CdZnIn4O8 (space group R3m, rhombohedral), neutral cadmium-on-zinc antisite, 56-atom host supercell, chemical potentials taken from the elemental phases / vdW-DF3-opt1 (remark: doubtful: it includes the strain energy of another functional's geometry) / defect formation energy 0.74 eV
Cd2HgS3 (space group P3m1), (11-20) surface, 8.3 Å film / PBE0@PBE / calculated bandgap energy 2.86 eV